Calculated properties

According to DFT (r2SCAN), Be on Ga's site next to interstitial H in wurtzite GaN (P63mc) (charge 0, C3v symmetry, local vibrational mode: the 2nd highest of 5, shared by the defect's H and Be, 2-fold degenerate) has a kinetic energy distribution (KED) fraction for the H atom in the defect of 0.33, a kinetic energy distribution (KED) fraction for the Be atom in the defect of 0.30, a fraction of the mode's kinetic energy on one N atom 1.01 Å from the defect H atom of 0.11, a KE(N)/KE(mode) for N at 1.70 Å from defect Be (higher ratio of 2 such atoms) of 0.05, a fractional contribution to the mode's kinetic energy from the smaller contributor of 2 nitrogen atoms 1.70 Å from the defect's beryllium of 0.05 and a fraction of the mode's kinetic energy on one N atom 1.71 Å from the defect Be atom of 0.04. According to DFT (r2SCAN), the P_Si-N_i associate in 4H-silicon carbide (4H polytype, charge 0, Cs symmetry, local vibrational mode: the 3rd highest of 3, mostly of atoms other than the defect's N and P, in a phonon gap) has a kinetic energy fraction of the mode localized on a C neighbor at 1.82 Å from the defect P of 0.42, a kinetic energy distribution (KED) fraction for one carbon atom in the vicinity of the defect of 0.17, a kinetic energy distribution (KED) fraction for the P atom in the defect of 0.07 and a kinetic energy fraction of the mode localized on a Si neighbor at 1.97 Å from the defect N of 0.03. At the DFT (r2SCAN) level, the C_i-N_i associate in diamond cubic silicon (charge 0, Cs symmetry, local vibrational mode: the 4th highest of 6, shared by the defect's N and C) shows a kinetic energy distribution (KED) fraction for the N atom in the defect of 0.38, a kinetic energy distribution (KED) fraction for the C atom in the defect of 0.34, a kinetic energy fraction of the mode localized on a Si neighbor at 1.74 Å from the defect N of 0.14, a kinetic energy fraction of the mode localized on a Si neighbor at 1.77 Å from the defect N of 0.12 and an angle between ⟨100⟩ and the displacement of the defect N atom of 24 °. At the DFT (r2SCAN) level, the point defect O_Ge in diamond-cubic germanium (at the measured lattice, charge 0, C2v symmetry, local vibrational mode: the 2nd highest of 2) (remark: less sure, as it changed much in a smaller cell) shows a kinetic energy distribution (KED) fraction for the O atom in the defect of 0.36, a higher of the kinetic energy distribution (KED) fractions for the 2 germanium atoms 1.84 Å from the defect's oxygen of 0.28, a mode KE fraction on one Ge at 1.84 Å from defect O (lower of 2 values) of 0.28 and an angle between ⟨100⟩ and the displacement of the defect O atom of 0 °.